Simulation summary

| Compound | Space group | Functional | Formation energy [eV per atom] | experimental value |
|---|---|---|---|---|
| RbAlCrF$_{6}$ | Imma | r2SCAN+U | -3.3 | - |
| Au2AgIn | I-4m2 | DFT-r2SCAN | -0.1 | - |
| La5PtGe2 | Pbam | DFT-r2SCAN | -0.9 | - |
| Mg$_{3}$MnCo$_{8}$ | R3m | DFT-r2SCAN | 0.0 | - |
| Mg5GaAl2 | Cmcm | DFT-r2SCAN | 0.0 | - |
| Ag$_{3}$Te$_{2}$Cl | P$\bar{1}$ | r2SCAN+rVV10 | -0.2 | - |
| LuPt | Pnma | DFT-r2SCAN | -1.4 | formation enthalpy -236.8 kJ/mol (298 K, high temperature calorimetry) |
| Tl2GeIBr3 | I4mm | r2SCAN+rVV10 | -0.7 | - |
| FrPt$_{2}$S$_{3}$ | R$\bar{3}$m | r2SCAN+rVV10 | -0.8 | - |
| CaPdZn | C2/m | DFT-r2SCAN | -0.6 | - |
| Li$_{2}$TiOsO$_{6}$ | R3 | DFT-r2SCAN | -2.1 | - |
| V$_{2}$Mn | I4/mmm | DFT-r2SCAN | -0.1 | - |
| Tc$_{3}$NiP$_{4}$ | Pm | DFT-r2SCAN | -0.6 | - |
| Na6Cu9(PO4)8 | P-1 | r2SCAN+U | -2.0 | - |
| C14H38N8NiO12 | P-1 | r2SCAN+rVV10 | -0.5 | - |
| LaRhSi | P2$_{1}$/c | DFT-r2SCAN | -1.0 | - |
| Na$_{2}$Pd(NO$_{2}$)$_{4}$ | Pna2$_{1}$ | DFT-r2SCAN | -0.7 | - |
| La$_{2}$IrPdP$_{2}$ | P$\bar{6}$m2 | DFT-r2SCAN | -1.4 | - |
| Tl$_{2}$PuSbSe$_{4}$ | P2/m | r2SCAN+rVV10 | -0.9 | - |
| KAg(NO$_{3}$)$_{2}$ | P2$_{1}$/c | DFT-r2SCAN | -0.7 | - |
| LaRh$_{6}$Ge$_{3}$Sb | P$\bar{6}$m2 | DFT-r2SCAN | -0.7 | - |
| RbNiSbF$_{6}$ | P3 | r2SCAN+U | -2.5 | - |
| YZr$_{2}$Ti$_{2}$ | P4/mbm | DFT-r2SCAN | 0.1 | - |
| Ti$_{2}$V$_{4}$Al$_{3}$N$_{3}$ | C2/c | DFT-r2SCAN | -1.0 | - |
| MgFe$_{2}$PaO$_{6}$ | R3 | r2SCAN+U | -2.6 | - |
| Ca$_{6}$In$_{5}$Sn | Cmmm | DFT-r2SCAN | -0.6 | - |
| La$_{7}$GaBi$_{2}$N$_{2}$ | I4/mmm | r2SCAN+rVV10 | -1.1 | - |
| CaNi$_{2}$Sn$_{2}$ | P4/nmm | DFT-r2SCAN | -0.4 | - |
| RaPd(SeO$_{3}$)$_{2}$ | C2/c | DFT-r2SCAN | -1.4 | - |
| Zr$_{2}$TiBi | P4/mmm | DFT-r2SCAN | -0.3 | - |
| PbCu$_{3}$TeO$_{7}$ | Pnma | DFT-r2SCAN | -1.0 | - |
| InSbTe2 | P4/mmm | r2SCAN+rVV10 | -0.2 | - |